PaC (Fm-3m): theory against experiment

Lattice constant a: calculated: DFT-PBEsol 5.03 Å | experiment: 5.057 Å; 5.061 Å (NaCl type)